First-principles data

[LAK on r2SCAN geometries] Ga2O3 with an amorphous structure, Ga atom (bonded to 5 O; to 6 O without the defect; 2.10 Å from the defect) at an O vacancy (charge +2; the missing O was bonded to 4 Ga; nearest metals Ga at 2.1 Å, Ga at 2.2 Å, Ga at 2.3 Å, Ga at 2.5 Å and Ga at 3.4 Å) (remark: such values missed their lab check; a learned potential made the glass): NQCC C_Q for Ga-71 = 18.0 MHz
[LAK on r2SCAN geometries] melt-quenched amorphous InGaZnO4 (quench rate 3 K/ps), Ga atom (bonded to 4 O at 1.84 to 1.92 Å), defect-free, quenched sample 6 (remark: such values missed their lab check; a learned potential made the glass): NQCC C_Q for Ga-71 = 11.6 MHz
[LAK on r2SCAN geometries] amorphous In-Ga-Zn oxide (In:Ga:Zn = 3:2:1), Ga atom (neighbours O at 1.84, 1.85 and 1.89 Å; H at 1.53 Å; nearest metal In at 3.00 Å; 1.53 Å from the defect) at interstitial H (charge -1; as H on metal; nearest metals Ga at 1.5 Å, In at 2.3 Å, Ga at 3.4 Å, Ga at 3.7 Å and Zn at 3.8 Å) (remark: such values missed their lab check; a learned potential made the glass; usually not the lowest form at this charge; includes a lasting rearrangement of the glass): NQCC C_Q for Ga-71 = -29.7 MHz, EFG asymmetry parameter η = 0.13
[LAK on r2SCAN geometries] amorphous indium gallium oxide with an atomic In:Ga ratio of 1:5, Ga atom (bonded to 5 O at 1.90 to 2.06 Å), defect-free, quenched sample 7 (remark: such values missed their lab check; a learned potential made the glass): NQCC C_Q for Ga-71 = 12.9 MHz
[r²SCAN] amorphous In-Ga-Zn oxide (In:Ga:Zn = 1:3:2), Ga atom (bonded to 4 O; 2.95 Å from the defect) at an O vacancy (charge +2; the missing O was bonded to 2 Ga and 1 Zn; nearest metals Ga at 2.0 Å, Zn at 2.2 Å, Ga at 2.2 Å, Ga at 2.9 Å and Ga at 2.9 Å) (remark: such values missed their lab check; a learned potential made the glass): NQCC C_Q for Ga-71 = 23.0 MHz, EFG asymmetry parameter η = 0.34
[r²SCAN] amorphous In-Ga-Zn oxide (In:Ga:Zn = 1:4:1), Ga atom (bonded to 4 O; 2.52 Å from the defect) at interstitial H (charge -1; as H on metal; nearest metals In at 1.8 Å, Ga at 2.2 Å, Ga at 2.5 Å, Ga at 2.7 Å and In at 2.8 Å) (remark: such values missed their lab check; a learned potential made the glass; usually not the lowest form at this charge; includes a lasting rearrangement of the glass): NQCC C_Q for Ga-71 = 17.3 MHz, EFG asymmetry parameter η = 0.58
[HSE06 on r2SCAN geometries] amorphous gallium zinc oxide with an atomic Ga:Zn ratio of 1:1, Ga atom (bonded to 4 O; 3.37 Å from the defect) at interstitial H (charge -1; as H on metal; nearest metals Zn at 1.7 Å, Zn at 1.7 Å, Zn at 3.2 Å, Ga at 3.3 Å and Ga at 3.3 Å) (remark: such values missed their lab check; a learned potential made the glass; usually not the lowest form at this charge): NQCC C_Q for Ga-71 = 17.7 MHz
[LAK on r2SCAN geometries] amorphous gallium zinc oxide with an atomic Ga:Zn ratio of 2:1, Ga atom (neighbours O at 1.81, 1.81, 1.82 and 2.00 Å; nearest metal Ga at 2.76 Å; 2.07 Å from the defect) at an O vacancy (charge +2; the missing O was bonded to 2 Ga and 1 Zn; nearest metals Ga at 2.1 Å, Zn at 2.1 Å, Ga at 2.5 Å, Zn at 2.8 Å and Ga at 3.1 Å) (remark: such values missed their lab check; a learned potential made the glass; includes a lasting rearrangement of the glass): NQCC C_Q for Ga-71 = 40.8 MHz, EFG asymmetry parameter η = 0.39
[HSE06 on r2SCAN geometries] amorphous mixed oxide of indium, gallium and zinc in the atomic proportions 2:3:1, Ga atom (bonded to 4 O; 3.69 Å from the defect) at an O vacancy holding one H (charge -1; as H on metal; the missing O was bonded to 1 In, 2 Ga and 1 Zn; nearest metals Zn at 1.6 Å, Ga at 2.0 Å, Ga at 2.1 Å, In at 2.5 Å and Ga at 2.9 Å) (remark: such values missed their lab check; a learned potential made the glass; it may ionize in a larger cell; metals trap two of the electrons, and in HSE06 such forms are almost never as stable as charge +1): NQCC C_Q for Ga-71 = -18.1 MHz
[LAK on r2SCAN geometries] amorphous In-Ga-Zn oxide (In:Ga:Zn = 2:1:3), Ga atom (bonded to 4 O; to 5 O without the defect; 3.48 Å from the defect) at an O vacancy holding one H (charge -1; as H on metal; the missing O was bonded to 3 In and 1 Zn; nearest metals In at 2.0 Å, In at 2.1 Å, Zn at 2.4 Å, Zn at 3.2 Å and Zn at 3.2 Å) (remark: such values missed their lab check; a learned potential made the glass; it may ionize in a larger cell; metals trap two of the electrons, and in HSE06 such forms are almost never as stable as charge +1; includes a lasting rearrangement of the glass): NQCC C_Q for Ga-71 = 20.2 MHz
[HSE06 on r2SCAN geometries] amorphous mixed oxide of indium, gallium and zinc in the atomic proportions 1:3:6, Ga atom (bonded to 4 O; 2.39 Å from the defect) at interstitial H (charge -1; as a hydroxyl; nearest metals Zn at 2.2 Å, Zn at 2.4 Å, Ga at 2.4 Å, Zn at 2.7 Å and Zn at 2.8 Å) (remark: such values missed their lab check; a learned potential made the glass; metals trap two of the electrons, and in HSE06 such forms are almost never as stable as charge +1; includes a lasting rearrangement of the glass): NQCC C_Q for Ga-71 = 18.9 MHz
[LAK on r2SCAN geometries] amorphous indium gallium oxide with an atomic In:Ga ratio of 1:2, Ga atom (bonded to 4 O; to 5 O without the defect; 2.16 Å from the defect) at an O vacancy (charge +2; the missing O was bonded to 3 Ga; nearest metals Ga at 1.9 Å, Ga at 2.2 Å, Ga at 2.6 Å, In at 2.8 Å and Ga at 3.1 Å) (remark: such values missed their lab check; a learned potential made the glass; includes a lasting rearrangement of the glass; the sign means little, as η is near 1): NQCC C_Q for Ga-71 = -22.1 MHz
[HSE06 on r2SCAN geometries] amorphous Ga-Zn oxide (Ga:Zn = 1:2), Ga atom (neighbours O at 1.84, 1.87 and 1.92 Å; H at 1.54 Å; nearest metal Ga at 3.06 Å; 1.54 Å from the defect) at an O vacancy holding two H (charge 0; as two H on metals; the missing O was bonded to 1 Ga and 3 Zn; nearest metals Zn at 2.0 Å, Ga at 2.2 Å, Zn at 2.3 Å, Zn at 2.3 Å and Ga at 3.3 Å) (remark: such values missed their lab check; a learned potential made the glass): NQCC C_Q for Ga-71 = -21.0 MHz, EFG asymmetry parameter η = 0.70
[LAK on r2SCAN geometries] amorphous gallium zinc oxide with an atomic Ga:Zn ratio of 1:5, Ga atom (bonded to 4 O; 3.55 Å from the defect) at an O vacancy (charge +2; the missing O was bonded to 2 Ga and 1 Zn; nearest metals Zn at 2.3 Å, Ga at 2.9 Å, Ga at 2.9 Å, Zn at 3.0 Å and Zn at 3.2 Å) (remark: such values missed their lab check; a learned potential made the glass; includes a lasting rearrangement of the glass): NQCC C_Q for Ga-71 = 11.9 MHz
[HSE06 on r2SCAN geometries] amorphous Ga-Zn oxide (Ga:Zn = 5:1), Ga atom (bonded to 5 O; 2.90 Å from the defect) at an O vacancy holding two H (charge +2; as one H on metal and a hydroxyl; the missing O was bonded to 3 Ga; nearest metals Ga at 1.8 Å, Ga at 2.0 Å, Ga at 2.2 Å, Ga at 3.1 Å and Zn at 3.6 Å) (remark: such values missed their lab check; a learned potential made the glass): NQCC C_Q for Ga-71 = 21.0 MHz
[HSE06 on r2SCAN geometries] amorphous mixed oxide of indium, gallium and zinc in the atomic proportions 1:1:2, Ga atom (bonded to 4 O; 3.75 Å from the defect) at an O vacancy with one H 3.1 Å away (charge -1; as H on metal; the missing O was bonded to 2 Ga and 1 Zn; the metals nearest to the vacant site are In at 1.8 Å, Zn at 2.1 Å, Ga at 2.7 Å, In at 3.0 Å and Ga at 3.1 Å) (remark: such values missed their lab check; a learned potential made the glass; it may ionize in a larger cell; metals trap two of the electrons, and in HSE06 such forms are almost never as stable as charge +1; the sign means little, as η is near 1): NQCC C_Q for Ga-71 = 17.2 MHz